Simulation summary

According to Stillinger-Weber (force field), Cd₄Zn₂SeTe₅ (space group P3m1) (under biaxial strain of +3% in the (0001) plane, other dimensions fixed) has a lowest zone-centre optic mode frequency (negative when imaginary) of 26.26 cm-1. At the MACE-MPA-0 (machine-learned potential) level, Zn3V2O8 (space group P-1) (at 15 GPa) shows a lowest zone-centre optic mode frequency (negative when imaginary) of -43.83 cm-1. At the r2SCAN+D3(BJ) level, Zr2SnPtS8 (space group P3m1) (on the lattice of Zr2SnPtSe8) shows a lowest zone-centre optic mode frequency (negative when imaginary) of 10.55 cm-1. According to MACE-MPA-0 (machine-learned potential), CuCo₂VTa₂ (space group C2/m) has a lowest zone-centre optic mode frequency (negative when imaginary) of 68.15 cm-1. At the r2SCAN meta-GGA level, SrS₂ (space group I4/mcm) (P = 1.5 GPa) shows a lowest zone-centre optic mode frequency (negative when imaginary) of 84.93 cm-1, an orientation-averaged phonon thermal conductivity at 300 K of 5.740 W/m-K, an in-plane (⊥ c) lattice thermal conductivity at 300 K of 5.851 W/m-K, a lattice contribution to the c-axis thermal conductivity at 300 K of 5.519 W/m-K and an average κL at 300 K (isotopically pure) of 5.783 W/m-K. At the HSE06 hybrid DFT level, hcp Au (space group P6₃/mmc) shows a lowest zone-centre optic mode frequency (negative when imaginary) of 47.25 cm-1. At the r2SCAN meta-GGA level, Al₅AsSb₄ (space group R3m) shows a lowest zone-centre optic mode frequency (negative when imaginary) of 40.77 cm-1, an orientation-averaged phonon thermal conductivity at 300 K of 37.36 W/m-K, an in-plane (⊥ c) lattice thermal conductivity at 300 K of 41.91 W/m-K and an average κL at 300 K (isotopically pure) of 38.34 W/m-K. At the r2SCAN meta-GGA level, PbPd₂Mn (space group Fm3̄m) (lattice fixed to that of MnPd₂Sn) shows a lowest zone-centre optic mode frequency (negative when imaginary) of 112.2 cm-1. At the PET-OMat-S (machine-learned potential) level, SnCdAg₂STe₃ (space group Cm) (-1% uniaxial strain parallel to [010]) shows a lowest zone-centre optic mode frequency (negative when imaginary) of 28.91 cm-1. According to r2SCAN meta-GGA, Mg2CdZn3O6 (space group P3m1) (-1.6% biaxial strain in the (10-10) plane) has a lowest zone-centre optic mode frequency (negative when imaginary) of 66.97 cm-1, a direction-averaged optical dielectric constant of 4.218 and a directionally averaged long-wavelength refractive index of 2.054. According to SevenNet-l3i5 (machine-learned potential), Li₂KF₃ (space group I4/mmm) has a lowest zone-centre optic mode frequency (negative when imaginary) of 75.20 cm-1. According to DFT (PBEsol), CaB₂HfO₆ (space group R3̄c) has a lowest zone-centre optic mode frequency (negative when imaginary) of 48.10 cm-1. At the HSE06 hybrid DFT level, BaGeAs2O8 (space group C2/m) (+1% biaxial strain in the (001) plane, other dimensions held) shows a lowest zone-centre optic mode frequency (negative when imaginary) of 49.62 cm-1. According to r2SCAN meta-GGA, Cd₅SSeTe₃ (space group R3m) (lattice fixed to that of Hg₅SSeTe₃) has a lowest zone-centre optic mode frequency (negative when imaginary) of 21.78 cm-1. According to HSE06 hybrid DFT, Mg2HgZn5Se8 (space group P3m1) (-1.5% uniaxial strain along [11-20]) has a lowest zone-centre optic mode frequency (negative when imaginary) of 18.24 cm-1. At the DFT (PBEsol) level, Ag₆AsPS₈ (space group Pm) (-1.6% uniaxial strain parallel to [100]) shows a lowest zone-centre optic mode frequency (negative when imaginary) of 20.77 cm-1.